HSE06 hybrid DFT run on Al2Ga2BP5 in R3m, R3m order with 0% unlike pairs finished: formation energy from the elements = -0.42 eV per atom
DFT (PBEsol) run on orthorhombic Pt₃Sr₄P in Pmm2, orthorhombic finished: formation energy from the elements = -0.84 eV per atom
TPSS run on orthorhombic MoV₂C₂ in Cmc2₁, orthorhombic (remark: doubtful: it includes the strain energy of another functional's geometry) finished: formation energy from the elements = -0.45 eV per atom
DFT (PBEsol) run on trigonal ordered Zn₀.₈₇₅Mg₀.₁₂₅Se₀.₈₇₅Te₀.₁₂₅ in P3m1, trigonal finished: formation energy from the elements = -0.68 eV per atom
MS-PBEl run on In2Ge5 in R-3m (remark: doubtful: it includes the strain energy of another functional's geometry) finished: formation energy from the elements = 0.22 eV per atom
OFR2 run on tetragonal ZrGe₅As₈ in I4̄, tetragonal (remark: doubtful: it includes the strain energy of another functional's geometry) finished: formation energy from the elements = 0.04 eV per atom
DFT (PBEsol) run on tetragonal AgPS₂ in P4mm, tetragonal finished: formation energy from the elements = -0.08 eV per atom
r2SCAN meta-GGA run on orthorhombic MgCr₂VB₄ in Pmmm, orthorhombic finished: formation energy from the elements = -0.40 eV per atom
vdW-DF2 run on trigonal ordered Hf₀.₈Ti₀.₂S₀.₂Se₁.₈ in P3m1, trigonal (remark: doubtful: it includes the strain energy of another functional's geometry) finished: formation energy from the elements = -1.30 eV per atom
vdW-DF run on hexagonal LuHI₂ in P6₃/mmc, hexagonal finished: formation energy from the elements = -1.40 eV per atom
SevenNet-0 (machine-learned potential) run on monoclinic Pt₃VS₈ in C2/m, monoclinic (remark: doubtful: it includes the strain energy of another functional's geometry) finished: formation energy from the elements = -0.44 eV per atom
r²SCAN+rVV10 run on BaCu2Si in R3m finished: formation energy from the elements = -0.25 eV per atom
r²SCAN+rVV10 run on trigonal Sn₃MoS₈ in P3m1, trigonal finished: formation energy from the elements = -0.56 eV per atom
DFT (PBEsol) run on monoclinic In₄Mg₄Ge in Cm, monoclinic finished: formation energy from the elements = -0.07 eV per atom
RPA@r²SCAN run on rhombohedral CdSiF₆ in R3̄, rhombohedral finished: formation energy from the elements = -2.98 eV per atom
DFT-LDA run on trigonal AgTiB in P3̄m1, trigonal (remark: doubtful: it includes the strain energy of another functional's geometry) finished: formation energy from the elements = -0.52 eV per atom